Simulation summary

formula & symmetry & system & expt. & functional & result \\
\hline
Sc6TeO12 & R-3 & at 12 GPa & - & DFT (r2SCAN) & onset of strong absorption (10 per μm) 5.406 eV; reflectance at 589 nm 12.93 %; refractive index at 589 nm 2.123; extinction coefficient at 589 nm 0.000; refractive index at 193 nm 2.773 \\
B3 MgSe & - & ε_biax = +3% in the (001) plane & unstrained MgSe (rock salt, Fm-3m): refractive index 2.44 (at 589 nm) & hybrid DFT (HSE06) & onset of strong absorption (10 per μm) 4.720 eV; reflectance at 589 nm 13.16 %; refractive index at 589 nm 2.139; extinction coefficient at 589 nm 0.000; refractive index at 193 nm 2.868; extinction coefficient at 193 nm 1.699 \\
Sr2Bi2O7 & C2/m, monoclinic & - & - & hybrid DFT (HSE06) & onset of strong absorption (10 per μm) 3.148 eV; reflectance at 589 nm 11.54 %; refractive index at 589 nm 2.029; extinction coefficient at 589 nm 0.000; refractive index at 193 nm 1.877; extinction coefficient at 193 nm 0.544 \\
columbite-type SnO2 & - & -1.2% [001] uniaxial strain & unstrained SnO2 (P42/mnm): refractive index 1.997 (at 589 nm) & DFT-PBEsol & onset of strong absorption (10 per μm) 3.446 eV; reflectance at 589 nm 15.50 %; refractive index at 589 nm 2.286; extinction coefficient at 589 nm 0.154; refractive index at 193 nm 2.224; extinction coefficient at 193 nm 0.716 \\
beta-AgGaO2 & - & sheared by +1.8% between the [001] and [010] axes & - & hybrid DFT (HSE06) & onset of strong absorption (10 per μm) 4.373 eV; reflectance at 589 nm 12.05 %; refractive index at 589 nm 2.058; extinction coefficient at 589 nm 0.090; refractive index at 193 nm 1.972; extinction coefficient at 193 nm 0.445 \\
ScHSSe & Cmc2_1, orthorhombic & ε_biax = +1% in the (010) plane & - & r²SCAN+D3(BJ) & onset of strong absorption (10 per μm) 2.501 eV; reflectance at 589 nm 23.45 %; refractive index at 589 nm 2.869; extinction coefficient at 589 nm 0.152; refractive index at 193 nm 1.622; extinction coefficient at 193 nm 1.112 \\
NaLiRaSnSe4 & I-4 & -2.4% biaxial strain in the (001) plane & - & hybrid DFT (HSE06) & onset of strong absorption (10 per μm) 3.613 eV; reflectance at 589 nm 16.36 %; refractive index at 589 nm 2.358; extinction coefficient at 589 nm 0.000; refractive index at 193 nm 2.383; extinction coefficient at 193 nm 1.610 \\
ZnCN2 & R-3m & - & - & hybrid DFT (HSE06) & onset of strong absorption (10 per μm) 5.422 eV; reflectance at 589 nm 13.16 %; refractive index at 589 nm 2.138; extinction coefficient at 589 nm 0.000; refractive index at 193 nm 2.490; extinction coefficient at 193 nm 1.619 \\
CO2 & R-3m, rhombohedral & pressurized to 1.5 GPa & CO2 (solid, Pa-3) at ambient pressure: refractive index 1.41 (at 589 nm) & mTASK & onset of strong absorption (10 per μm) 10.16 eV; reflectance at 589 nm 3.386 %; refractive index at 589 nm 1.451; extinction coefficient at 589 nm 0.000; refractive index at 193 nm 1.561; extinction coefficient at 193 nm 0.000 \\
Cu2BiScSe4 & I-42m, tetragonal & - & - & DFT-PBEsol & onset of strong absorption (10 per μm) 1.206 eV; reflectance at 589 nm 39.48 %; refractive index at 589 nm 3.771; extinction coefficient at 589 nm 1.470; refractive index at 193 nm 1.470; extinction coefficient at 193 nm 1.583 \\
SnCdSSe & P2/m & - & - & mBJ & onset of strong absorption (10 per μm) 1.782 eV; reflectance at 589 nm 44.93 %; refractive index at 589 nm 4.564; refractive index at 193 nm 1.167; extinction coefficient at 193 nm 1.850 \\
RhBiSe & P2_13, cubic & pressurized to 3 GPa & - & DFT-PBEsol & onset of strong absorption (10 per μm) 0.915 eV; reflectance at 589 nm 53.83 %; refractive index at 589 nm 3.993; extinction coefficient at 589 nm 3.109; refractive index at 193 nm 1.535; extinction coefficient at 193 nm 1.702 \\
akimotoite (MgSiO3) & R-3 & -1.5% biaxial strain in the (11-20) plane & unstrained MgSiO3 (enstatite (orthorhombic)): refractive index 1.65 (at 589 nm, single value) & DFT-PBEsol & onset of strong absorption (10 per μm) 7.145 eV; reflectance at 589 nm 8.189 %; refractive index at 589 nm 1.802; extinction coefficient at 589 nm 0.000; refractive index at 193 nm 2.115; extinction coefficient at 193 nm 0.051 \\
BaCaAl4Se4Te4 & C222, orthorhombic & - & - & GW (G0W0@HSE06) & onset of strong absorption (10 per μm) 4.380 eV; reflectance at 589 nm 16.87 %; refractive index at 589 nm 2.394; extinction coefficient at 589 nm 0.000; refractive index at 193 nm 2.700; extinction coefficient at 193 nm 2.159 \\
Cu2SiSe3 & Cc, monoclinic & ε_biax = +4.5% in the (100) plane & - & DFT-PBEsol & onset of strong absorption (10 per μm) 0.875 eV; reflectance at 589 nm 32.12 %; refractive index at 589 nm 3.167; extinction coefficient at 589 nm 1.140; refractive index at 193 nm 2.077; extinction coefficient at 193 nm 2.039 \\
LiNCO & Pm, monoclinic & - & - & rev-vdW-DF2 & onset of strong absorption (10 per μm) 4.769 eV; reflectance at 589 nm 10.50 %; refractive index at 589 nm 1.959; extinction coefficient at 589 nm 0.000; refractive index at 193 nm 2.358; extinction coefficient at 193 nm 1.880 \\